Simulation summary

ZnSnF6 [R-3], (10-10) slab, d_slab = 6.0 Å by sX-LDA => electron affinity (EA) 6.23 eV
Pb4S2SeTe [C2/m], (100) slab, d_slab = 14.0 Å by HSE06@PBE => electron affinity (EA) 3.99 eV
C3NH5Br [P-1], sheet, 1 layer by r2SCAN+rVV10 => electron affinity (EA) 2.88 eV
SrH2PbO2Br2 [Cm], (010) slab, d_slab = 4.0 Å by DFT (r2SCAN) => electron affinity (EA) 2.23 eV
SrAg2Te2 [C2/c], (001) surface, 13.5 Å film by DFT (r2SCAN) => electron affinity (EA) 3.44 eV
YTaN2O [Pmc21], (010) surface, 6.1 Å film by HISS+SOC => electron affinity (EA) 3.21 eV
CsHgFCl2 [P2_1/m], (010) slab, d_slab = 9.0 Å by hybrid DFT (HSE06) (remark: doubtful: the cells may differ in a second way, such as a distortion that only some of them made, so their differences needn't come from the stated change) => electron affinity (EA) 2.96 eV
SnGeSTe [Pm], 2D slab, 2-layer slab by hybrid DFT (HSE06) (remark: doubtful) => electron affinity (EA) 4.63 eV
Cd3ZnTe4 [Pmc2_1], (110) slab, d_slab = 8.6 Å by r2SCAN+rVV10 => electron affinity (EA) 3.65 eV
Ca5ZnO6 [C2/m], (010) slab, d_slab = 5.0 Å by vdW-DF3-opt2 => electron affinity (EA) 2.38 eV
Sc2InGa2N5 [C2/m], (100) slab, d_slab = 10.4 Å by hybrid DFT (HSE06) => electron affinity (EA) 4.00 eV
SrSnS2 [Pmn2_1], (100) slab, d_slab = 10.4 Å by WC (remark: doubtful) => electron affinity (EA) 3.10 eV
BaSn2O3 [Imma], (001) slab, d_slab = 10.3 Å by LAK => electron affinity (EA) 3.01 eV
Hf2Zr3S7Se3 [Cm], sheet, 1 layer by rev-vdW-DF2 => electron affinity (EA) 5.42 eV
CaPtP [Pmc2_1], (110) slab, d_slab = 11.5 Å by DFT-LDA => electron affinity (EA) 3.77 eV
SrAc2S2H4 [I4/mmm], (100) slab, d_slab = 8.3 Å by vdW-DF-cx => electron affinity (EA) 2.62 eV
Rb2Na3Br5 [C2/m], (010) slab, d_slab = 8.9 Å by DFT-LDA => electron affinity (EA) 1.96 eV
Rb3Li2I5 [Immm], (010) slab, d_slab = 9.1 Å by DFT (r2SCAN) => electron affinity (EA) 1.63 eV
ScAgTe2O8 [Cmmm], (010) slab, d_slab = 3.6 Å by hybrid DFT (HSE06) => electron affinity (EA) 5.13 eV
Ga2SiSe [I-42d], (110) slab, d_slab = 4.0 Å by hybrid DFT (HSE06) => electron affinity (EA) 3.70 eV
K2TlCl3 [Immm], (001) slab, d_slab = 6.7 Å by rVV10+SOC => electron affinity (EA) 1.85 eV
Sn2GeS2Se4, sheet by PBEsol+D3(BJ) => electron affinity (EA) 5.44 eV
CsMoO3 [P2_1/m], (001) slab, d_slab = 14.2 Å by TASK => electron affinity (EA) 1.01 eV
RbKZn2P2 [P-3m1], (11-20) slab, d_slab = 4.0 Å by DFT-LDA => electron affinity (EA) 1.45 eV
Pb2CdSe3 [P-3m1], (10-10) slab, d_slab = 3.6 Å by DFT (r2SCAN) => electron affinity (EA) 3.77 eV
NaTlO2 [I41/amd], (101) surface, 8.5 Å film by hybrid DFT (HSE06) => electron affinity (EA) 3.15 eV
Cs2SeF4Cl2 [I4/m], (101) surface, 5.8 Å film by DFT-LDA => electron affinity (EA) 3.19 eV
ZrS2, sheet by DFT (r2SCAN) => electron affinity (EA) 5.23 eV
PbCd3Se2Te2 [Amm2], (010) surface, 10.1 Å film by DFT (r2SCAN) => electron affinity (EA) 3.51 eV
GaAlAsSb [Pmc2_1], (110) slab, d_slab = 14.4 Å by DFT (PBEsol) => electron affinity (EA) 4.03 eV
SnTeS4 [P2/m], 2D slab, number of layers: 1 by HSE06+D3 => electron affinity (EA) 4.86 eV
NaBeP [P-6m2], (11-20) slab, d_slab = 9.1 Å by SCAN => electron affinity (EA) 3.18 eV